Calculated properties

Crystal  Symmetry  System  Theory  Remark  Result
rutile SnO2  -  Cl substituting for O, charge state +1  DFT (PBEsol)  its small supercell probably lowers the symmetry  on-site force constant of Cl along the softest direction 1.7 eV/Å²; Cl self-force constant in the principal direction of intermediate stiffness 11.5 eV/Å²; largest eigenvalue of the on-site force-constant matrix of Cl 22.9 eV/Å²
gallium zinc oxide (amorphous, 1 Ga per 2 Zn)  -  Zn atom (bonded to 3 O and 1 H; to 4 O without the defect; 1.70 Å from the defect) at interstitial H (charge -1; as H on metal; nearest metals Zn at 1.7 Å, Zn at 1.7 Å, Zn at 2.6 Å, Ga at 2.7 Å and Zn at 2.7 Å)  DFT (r2SCAN)  not checked against measurements; a learned potential made the glass; usually not the lowest form at this charge; without the cell's charged background, about 0.2 eV higher per unit of positive charge; with the core hole its sign may differ  Zn 1s binding energy shift without final-state effects, relative to the Zn average in the defect-free film 0.36 eV; initial-state Zn 1s core-level shift (CLS) from the same atom's binding energy in the pristine structure 0.34 eV
pristine Cu(111)  -  one impact of a neutral 50 eV Ar atom, angle to normal: 75°, impact parameters: 1.76 Å and 1.16 Å (two top-layer Cu atoms), slab temperature: 0 K, depth origin: topmost host atom, positive downward  r²SCAN molecular dynamics  one trajectory, not a mean  instantaneous slab kinetic energy (t = 145.6 fs) 0.62 eV; instantaneous slab kinetic energy (t = 189.8 fs) 0.66 eV
gas-phase reaction Sn(CH3)3F + HF → Sn(CH3)2F2 + CH4  -  -  PW6B95-D3(BJ)//ωB97X-D3(BJ)  -  heat of reaction ΔH at 298 K -93.9 kJ mol⁻¹
the reaction CF3C(O)O* → CF3CO* + O* on Rh(100)  -  -  r²SCAN+rVV10//rev-vdW-DF2  not checked against measurements  reaction energy E_rxn, non-interacting separate adsorbates -0.44 eV
amorphous HfO2 with 6.7 F atoms/nm²  -  surface Hf atom (bonded to 6 O, and to F of the adsorbate; 3.8 Å below the adsorbate-free surface's top heavy atom; one of 2 alike) beside reacted NF3 (split into NO (with O from the slab, with no bond to the surface) and 3 × F (on Hf)), surface concentration Γ = 0.84 nm⁻²  PBEsol ΔSCF on r²SCAN+rVV10 geometries  its lab check passed, but had no case like this; one small patch, and a learned potential made the glass; the surface is metastable, as it has a lower form; other products may be lower; less sure for a transition metal in a compound  XPS chemical shift of Hf 4f7/2 from the substrate component 0.55 eV
Si substituting for Mo at the coincidence interface of tetragonal MoSi2(110) with Si-terminated 3C-SiC(111)  -  Mo-site antisite (1.2 Å from the interface plane, one per 0.71 nm²), 4:9 commensurate cells, misorientation 0.1°, SiC strains -2% and -2.3%  DFT (r2SCAN)  not checked against measurements; an idealized interface, with no sites tried inside the SiC  segregation energy relative to a substitutional site in bulk MoSi2 (negative = favorable segregation) -2.76 eV
F loss from SiH2F* to give SiH2* and F* on the Si-terminated (210) facet of HfSi (axis convention b < c < a)  -  -  harmonic transition-state theory on optB88-vdW//rev-vdW-DF2  the same calculation in rev-vdW-DF2 missed its lab check on barriers  200 °C forward rate constant, log10(k/s⁻¹) 11.0; 300 °C forward rate constant, log10(k/s⁻¹) 11.3; 400 °C forward rate constant, log10(k/s⁻¹) 11.6; log10 of the reverse rate coefficient in s⁻¹ per surface site at 300 °C, for unit coverages of the reacting species 6.6
bare W(110) surface  -  N atom (in C12H30MoN4; bonded to 2 C and Mo) of reacted Mo(NtBu)2(NMe2)2 (split into C10H24MoN3 (on W) and C2H6N (on W)), surface concentration Γ = 0.67 nm⁻²  r²SCAN ΔSCF on r²SCAN+rVV10 geometries  not checked against measurements; other products may be lower  core-level N 1s binding-energy shift (relative to N bonded to 2 C and Mo in gaseous Mo(NtBu)2(NMe2)2, after adding the adsorbate-free surface's work function) -0.40 eV; initial-state part of the N 1s shift (relative to N bonded to 2 C and Mo in gaseous Mo(NtBu)2(NMe2)2, after adding the adsorbate-free surface's work function) 1.59 eV; final-state (screening) part of the N 1s shift (relative to N bonded to 2 C and Mo in gaseous Mo(NtBu)2(NMe2)2, after adding the adsorbate-free surface's work function) -1.99 eV
indium gallium oxide (amorphous, 1 In per 2 Ga)  -  O atom (bonded to 3 Ga; 3.46 Å from the defect) at interstitial H (charge +1; as a hydroxyl; nearest metals Ga at 2.3 Å, In at 2.7 Å, Ga at 3.1 Å, In at 3.3 Å and Ga at 3.3 Å)  DFT (r2SCAN)  not checked against measurements; a learned potential made the glass; without the cell's charged background, about 0.2 eV higher per unit of positive charge; with the core hole its sign may differ  O 1s binding energy shift without final-state effects, relative to the O average in the defect-free film -0.06 eV; initial-state O 1s core-level shift (CLS) from the same atom's binding energy in the pristine structure 0.08 eV
rutile (TiO2)  -  defect pair of Ga substituting for Ti and a H interstitial defect, charge -1, spin 1/2, about C1 symmetry, nucleus: O with 3 Ti at 1.88 to 2.04 Å, 2.04 Å from the atom with the most spin  DD-PBE0 on HSE06 geometries  -  Fermi contact hyperfine coupling a_iso of ¹⁷O 5.03 MHz; electron–nuclear dipolar coupling constant T for ¹⁷O (A∥ = A_iso + 2T) -2.24 MHz; ¹⁷O quadrupole coupling constant 1.28 MHz; Voronoi spin population of the atom 0.013 electrons
gas-phase ligand exchange Ru(CH2CHCH2)2(cod) + BH3 ⟶ RuH(CH2CHCH2)(cod) + BH2CH2CHCH2  -  cod: 1,5-cyclooctadiene  PW6B95-D3(BJ)//ωB97X-D3(BJ)  not checked against measurements; one step's saddle wasn't found in DFT  ΔH_TS (298 K, singlet, step 1 of 2, vs. separated reactants) 31.1 kJ mol⁻¹
reaction Ni(iPr-amd)2(g) + Si2H6(g) → NiSi2(s) + 6 C2H2(g) + 4 HCN(g) + 12 H2(g)  -  iPr-amd: N,N'-diisopropylacetamidinate  optB88-vdW//rev-vdW-DF2  this method missed its lab check, putting depositions too far uphill  reaction energy (electronic) 23.05 eV; reaction free energy ΔG(T = 200 °C, p_i = 1 bar for each gas) 6.54 eV; reaction free energy ΔG(T = 300 °C, p_i = 1 bar for each gas) 3.72 eV; reaction free energy ΔG(T = 400 °C, p_i = 1 bar for each gas) 0.88 eV
rhombohedral YOF  R-3m, no. 166  Ca substituting for Y  r²SCAN with HSE06 band edges + a polaron self-interaction correction  such peaks were too low in GaN; this method missed its lab check on levels  peak emission energy E_em for electron capture at charge 0 (if radiative) 3.79 eV
one Ni adatom on strained Co(0001) (ε_xx = ε_yy = +3%)  -  -  transition-state theory on RPBE  not checked against measurements; only a scale, as the barrier is under 3 kT  adatom hop rate per path along the easy diffusion direction at 400 °C 1.9e+11 s⁻¹
the gas-phase ligand exchange Pt(CH3)2(cod) + BCl3 → Pt(CH3)(cod)Cl + BCl2CH3  -  cod: 1,5-cyclooctadiene  ωB97X-D3(BJ)  -  d(Pt-C) for the reacting bond of reactant 1 2.06 Å; BO_Mayer(Pt–C) of the reacting bond in reactant 1 0.93; Pt partial charge in the first reactant (Hirshfeld scheme) 0.36 e; length of the reacting B–Cl bond in the second reactant 1.74 Å; B–Cl Mayer bond order in the second reactant (reacting bond) 1.33; boron partial charge in reactant 2 (Hirshfeld scheme) 0.16 e